BaCd2Pb2 in I4/mmm | DFT-PBEsol | calculated band gap: 0.00 eV
LuCuZnSe3 in Cmc21 | DFT-r2SCAN | energy of formation: -1.10 eV per atom
KNaBe2F6 in P1, gap: HSE06, wavelength: 589, thickness: 500 | r²SCAN+rVV10 with independent particles and HSE06's gap, at 589 nm | refractive index at 589 nm, if that lies below the direct gap: 1.32 | birefringence at 589 nm, if that lies below the direct gap: 0.002
LiW2N4H3 in Pm | vdW-DF3-opt2 | volume: 8.1 Å³ per atom
Ba3PCl3 in Pm-3m | r²SCAN+D3 | density: 3.54 g/cm³ | energy above competing phases: 55 meV/atom
Sc2PS in R-3m | DFT-r2SCAN | phonon-limited resistivity at 300 K along the best direction in r2SCAN: 14.19 μΩ cm | ratio of the highest to the lowest resistivity by direction in r2SCAN: 1.2 | phonon-limited resistivity at 77 K by Ziman's formula in r2SCAN: 1.35 μΩ cm | rise of the phonon-limited resistivity with temperature at 300 K in r2SCAN: 0.398 % per K | Drude lifetime of the electrons at 300 K in r2SCAN: 12.7 fs | plasma energy in r2SCAN: 5.06 eV
TcN in P63/mmc | DFT-r2SCAN | density: 9.71 g/cm³ | energy above competing phases: 179 meV/atom | states at Fermi level: 0.63 per eV per atom
NaAuSe in Cmcm | r²SCAN, of the electrons alone, at long wavelengths | birefringence: 0.538 | refractive index: 2.431
Rb4MgZnO4 in I222, temperature: 300 | Boltzmann equation in r²SCAN | mean lattice thermal conductivity in r2SCAN at 300 K: 1.27 W/(m K) | lattice thermal conductivity in its worst direction at 300 K by the Boltzmann equation in r2SCAN: 0.67 W/(m K) | ratio of the best direction's lattice thermal conductivity to the worst's at 300 K by the Boltzmann equation in r2SCAN: 3.33 | mean width of the phonons, as a share of their frequency, at 300 K by the Boltzmann equation in r2SCAN: 5.1 % | share of the lattice thermal conductivity that is tunnelling between modes at 300 K by the Boltzmann equation in r2SCAN: 24 %
Be(N3)Br in C2/m | r²SCAN+rVV10 | volume: 17.8 Å³ per atom
CaZn(SeCN)4 in P-1 | DFT-r2SCAN | energy of formation: -0.07 eV per atom
KMn4As3 in R-3m | r²SCAN+rVV10 | density: 4.61 g/cm³ | energy above competing phases: 39 meV/atom | cohesive energy: 3.51 eV/atom
SbHCO in Pmn21 | DFT-r2SCAN | net moment: 0.00 μB per atom
Ba2TeO5 in P4/mmm | DFT-HSE06 | calculated band gap: 3.78 eV
B1 InSe | DFT-PBEsol | resistivity at 300 K: 36.2 μΩ cm
DyCuOTe in P4/nmm | DFT-HSE06 (remark: 4f levels left out) | calculated least direct gap: 2.67 eV
TlAsTe2 in P2/c | DFT-HSE06 | calculated band gap: 0.70 eV [experiment: TlAsTe2 (amorphous): optical gap = 0.62 eV (300 K)]
Cs2O2 in Immm | r²SCAN+rVV10 | density: 4.86 g/cm³ | energy above competing phases: -92 meV/atom | cohesive energy: 3.04 eV/atom [experiment: density = 4.74 g/cm³ (powder, X-ray density)]
rock-salt SrTe in Fm-3m | r²SCAN+rVV10 | net moment: 0.00 μB per atom
PdSeS in P21 | r²SCAN+rVV10 | density: 5.85 g/cm³ | energy above competing phases: 17 meV/atom | cohesive energy: 3.72 eV/atom
RbAuI3 in C2/m | r²SCAN+rVV10 | calculated Kane energy of the transition across the least direct gap: 2.48 eV
Ge3Si in I-42d, temperature: 300 | DFT-PBEsol | rise in the lattice thermal conductivity in PBEsol at 300 K with one isotope of each element: 11.2 %
wolframite-type InVO4 in P2/c | LAK | calculated excess of the least direct gap over the band gap in LAK: 0.00 eV
PtMoS in P4/nmm | r²SCAN+rVV10 | density: 11.26 g/cm³ | energy above competing phases: 250 meV/atom | cohesive energy: 5.51 eV/atom | states at Fermi level: 0.55 per eV per atom